Computed values

Q: What does r2SCAN meta-GGA give for Mg3CdO4 (Pmmm)?
A: The bulk modulus is 162 GPa.

Task: estimate the DFT (PBEsol) result for CaPbGa2O5 (Cm).
Answer: bulk modulus 129 GPa

Q: What does PET-MAD-S 1.6 (machine-learned potential) give for Mg2PbS3 (P-3m1)?
A: The bulk modulus is 70 GPa.

Q: What does r2SCAN meta-GGA give for AuInSn (R-3m)?
A: The bulk modulus is 73 GPa.

Task: estimate the DFT (PBEsol) result for Ta2NbN3 (Cm).
Answer: bulk modulus 355 GPa

Task: estimate the MACE-MPA-0 (machine-learned potential) result for Sr2CdO2ClBr (I4mm).
Answer: bulk modulus 47 GPa

Q: What does DFT (PBEsol) give for CaTaP2 (R-3m)?
A: The bulk modulus is 106 GPa.

Task: estimate the rVV10 result for Sn2PtSe6 (P-3m1).
Answer: bulk modulus 42 GPa

Task: estimate the PET-OMat-S (machine-learned potential) result for Zr3ScAg4Ga4 (C2/m).
Answer: bulk modulus 94 GPa

Q: What does HSE06 hybrid DFT give for Zn2PdNi (P4/mmm)?
A: The bulk modulus is 148 GPa.

Q: What does PET-MAD-S 1.6 (machine-learned potential) give for Cs2LiRhF6 (P-3m1)?
A: The bulk modulus is 27 GPa.

Q: What does DFT (PBEsol) give for Pd3Mg2In (P-3m1)?
A: The bulk modulus is 119 GPa.